DFT results

α-cristobalite SiO2(101) with a single-silanol density of 4.9 nm⁻², band of the Si-O stretch of O bonded to La and Si (the lower in wavenumber of 2 such; one mode per cell) at the reacting site before the step La-O-H* + HfCl4 → La-O-HfCl3* + HCl (earlier: LaCp3 binds at O-H and loses Cp as CpH, then H2O replaces the grafted group's Cp with OH, releasing CpH (twice)), 1.6 nm² supercell
functional: DFT (PBEsol)
remark: such values missed their lab check in r2SCAN+rVV10; other bonds also changed, which the equation doesn't show
harmonic normal-mode frequency: 1008 cm-1

pristine Ru(0001) slab, band of the rock of CH3 bonded to Ru and Si (the 2nd highest in wavenumber of 3 such; one mode per cell) at the reacting site before the step SiMe3* → SiMe2* + Me* (earlier: SiMe3(NMe2) dissociates at its bond to NMe2), 1.0 nm² supercell
functional: rev-vdW-DF2
remark: such values missed their lab check in r2SCAN+rVV10
harmonic normal-mode frequency: 753 cm-1

(0001) face of beta-Si3N4 carrying 6.0 NH2 sites and 6.0 NH sites per nm², band of the rock of NH2 bonded to Si (3 modes per cell) at the reacting site before the step N-H* + Si(nPr)(OMe)3 → N-Si(nPr)(OMe)2* + MeOH, 1.5 nm² supercell
functional: DFT (PBEsol)
remark: such values missed their lab check in r2SCAN+rVV10
intensity-weighted ⟨ν̃_harm⟩: 869 cm-1

Si(110) with adsorbed H covering the rest of the surface, band of the Si-H stretch of SiH bonded to three Si (4 modes per cell) beside the reacting site before the step GaCl3(g) → GaCl2* + Cl* (at two bonded surface atoms (bare Si and bare Si)), 1.3 nm² supercell
functional: r2SCAN+rVV10
intensity-weighted ⟨ν̃_harm⟩: 2143 cm-1
anharmonic wavenumber ν̃_anh (Morse approximation): 2063 cm-1
ω_harm (D in place of H): 1541 cm-1

4H-SiC (space group P63mc), P on C's site next to Si on C's site, 4H polytype, charge +1, Cs symmetry, local vibrational mode: the 2nd highest of 3, in a phonon gap
functional: RPBE at r2SCAN's lattice
remark: its lab check passed, but had no case like this
mode frequency (harmonic): 667 cm-1

amorphous InGaZnO4 surface model (OH coverage = 6.9 nm⁻²), band of the Al-O stretch of O bonded to Al, Ga and In (mixed with the In-O stretch of O bonded to Al, Ga and In; the lower in wavenumber of 2 such; one mode per cell) at the reacting site after the step O-H* + O-AlMe2* → (O)2AlMe* + CH4 (earlier: AlMe3 monomer binds at O-H and loses Me as CH4), 1.2 nm² supercell
functional: r2SCAN+rVV10
remark: such values missed their lab check in r2SCAN+rVV10; one small patch, and a learned potential made the glass; noisy force constants; the product may have lower forms
harmonic normal-mode frequency: 573 cm-1
ω_harm (D in place of H): 564 cm-1